Computed values

Tetrakis(dimethylamido)hafnium adsorbed on a full inhibitor layer of acetic acid (bound by AcOH + OH* → C2H3O2* + H2O; 3.4 per nm²), less one molecule per cell, on amorphous SiO2 with 4.1×10¹⁴ OH/cm² (1.45 nm² periodic slab model) was studied in transition-state theory on ωB97M-V//r2SCAN+rVV10 (remark: not checked against measurements; one patch of a glass that a learned potential made; the slab has a lower form; with estimated vibrations), where its log10 of the rate constant of molecular desorption in s⁻¹ (150 °C) equals 10.8 and its log10 of the rate constant of molecular desorption in s⁻¹ (250 °C) equals 13.0. The reaction O-H* + Hf(MeCp)2Me2 → O-Hf(MeCp)Me2* + MeCpH (Hf(MeCp)2Me2 = dimethylbis(methylcyclopentadienyl)hafnium) at a full inhibitor layer of butanethiol (bound by BuSH + OH* → C4H9S* + H2O; 3.3 per nm²), less one molecule per cell, on amorphous HfO2 with 6.7×10¹⁴ OH/cm² (1.19 nm² supercell, gas pressure 10 Pa) was studied in transition-state theory on HSE06-D3(BJ)//r2SCAN+rVV10 (remark: not checked against measurements; an unconfirmed saddle; one patch of a glass that a learned potential made; the separated products may be too high; with estimated vibrations), where its log10 of the net rate per site in s⁻¹, ignoring competing reactions (150 °C) equals -7.1, its log10 of the net rate per site in s⁻¹, ignoring competing reactions (250 °C) equals -6.2 and its log10 of the net rate per site in s⁻¹, ignoring competing reactions (350 °C) equals -5.6. Mo(C6H6) on Mo(110) was studied in optB88-vdW//rev-vdW-DF2 (remark: the same calculation in rev-vdW-DF2 missed its lab check), where its formation energy (against Mo(s), CH4(g) and H2(g)) equals 5.02 eV. An ordered monolayer of the thiol C4H10S (R-SH → RS* + ½ H2, R = butyl) on bare (111)-oriented gold surface (molecules packed at 3.92 per nm², 2 to a cell) was studied in rev-vdW-DF2 (remark: not checked against measurements; without the herringbone reconstruction), where its work function of the uncoated surface equals 5.49 eV. La-for-Ta substitution in the TiN(001)/a-Ta2O5/TiN(001) stack (excess O: 5.2 nm⁻²) (site in the amorphous Ta2O5 film with 7 O bonds, 10.3 Å from the electrode's outermost plane at interface 1, 8.6×10¹³ cm⁻²) was studied in HSE06 hybrid DFT (remark: one site in one model), where its charge state at the electrode's Fermi level equals -2 e, its number of Bader electrons that the electrode gains from the defect equals -0.52, its length of the La atom's shortest bond, to O equals 2.22 Å and its Bader charge of the La atom equals 2.25 e. Within r2SCAN with HSE06 band edges, B_Cd in zincblende CdS [F-43m] (best-case growth conditions for incorporation, μ_B = -0.24 eV and μ_Cd = -0.9 eV with the elemental standard states as zero) (remark: not checked against measurements) is found to have a formation energy with Fermi level at valence band top (charge +1) of 0.00 eV and a formation energy with Fermi level in mid gap of 1.05 eV. W on Ir's site in Ir [Fm-3m] was studied in PBEsol on r2SCAN geometries (remark: not checked against measurements), where its solution energy (against bulk W) equals -1.33 eV. Within rev-vdW-DF2 with HSE06 band edges, interstitial Ni in FeSi-type RuSi [P213] (with the pure elements as reservoirs) (remark: an unsure finite-size correction; a lower state may be missing; not checked against measurements) is found to have a formation energy with Fermi level in mid gap of 2.80 eV and a most stable charge with Fermi level in mid gap of 0.00 e. The (H_i–N_O) defect complex in zincite (ZnO) (charge +1, spin 1/2, about Cs symmetry, nucleus: O with 4 Zn at 1.91 to 2.00 Å, 3.23 Å from the atom with the most spin, mean of 2 alike) was studied in HSE06 hybrid DFT, where its principal ¹⁷O hyperfine value (smallest in size) equals 1.47 MHz, its principal ¹⁷O hyperfine value (middle in size) equals 1.60 MHz, its principal ¹⁷O hyperfine value (largest in size) equals -11.0 MHz and its core-polarization part of the isotropic ¹⁷O hyperfine coupling equals 3.38 MHz. Within r2SCAN meta-GGA, V_Al in orthorhombic Al-Ti compound Al2Ti [Cmmm] (the 4j Al site, with the a axis shorter than b) is found to have a relaxation volume (216-site supercell) of -2.9 Å³ and a distance from the vacant site to the nearest Al atom of 2.65 Å. gaseous ZnMe(SiCl3) (name: methyl(trichlorosilyl)zinc) was studied in ωB97M-V without VV10//ωB97X-D3(BJ) (remark: not checked against measurements), where its mean static electronic polarizability equals 16.0 Å³. Ga_As in zincblende GaAs (charge -1, spin 1/2, about C3v symmetry, nucleus: Ga with 3 As at 2.45 to 2.46 Å and 1 Ga at 2.55 Å, 2.55 Å from the atom with the most spin) was studied in PBEsol on HSE06 geometries (remark: the isotropic part lacks core polarization), where its isotropic ⁶⁹Ga hyperfine coupling a equals 416 MHz and its axial ⁶⁹Ga hyperfine coupling b (A∥ = a + 2b) equals 49.3 MHz.